CNNb₂ [#164], ε_biaxial = +2%, strain plane (0001)
functional: LDA
average DOS within approximately ±0.4 eV of the Fermi level: 0.426 states/eV per atom

Mo₃PtSSe₄Te₃ [#6]
functional: rev-vdW-DF2
average DOS within approximately ±0.4 eV of the Fermi level: 0.226 states/eV per atom

face-centered cubic Pd, (001) face, 7.8 Å thick
functional: PBE
work function: 5.10 eV
experiment: Pd (Fm-3m): work function = 4.99 eV (value at 0 K, vacuum thermionic emission)

Hg₄Te₅Zn [#119], (100) face, 4.6 Å thick
functional: PBE
mean NN distance: 2.741 angstrom
separation of the film's two opposite outermost atomic planes: 2.895 angstrom
shortest interatomic distance d_min: 2.602 angstrom

α-quartz O₂Si, H_O, 1 out of 18
functional: HSE06@PBE
computed largest gap near E_F: 3.499 eV
computed E_gap (HOMO-LUMO): 2.841 eV
total magnetic moment per cell: 1 μB
maximum site-projected spin moment: 0.285 μB
experiment: undoped O2Si (quartz, P3121): band gap = 9.0 eV (approximate)

Al₂AsGaP₂ [#156], (11-20) face, 5.9 Å thick
functional: PBE0@PBE
electron affinity χ: 4.49 eV

Co2PtPdSi2 [P-4m2]
functional: PBE
average DOS within approximately ±0.4 eV of the Fermi level: 0.525 states/eV per atom
G_VRH: 70.60 GPa
Young's modulus E in the Hill approximation: 188.2 GPa
elastic constant C11: 280.7 GPa
elastic constant C12: 176.6 GPa
elastic constant C13: 112.1 GPa

AlDyO₃ [#167]
functional: r2SCAN
maximum site-projected spin moment: 4.840 μB
experiment: AlDyO3 (Pnma): ordered moment = 8.2 μB (for Dy, 1.5 K)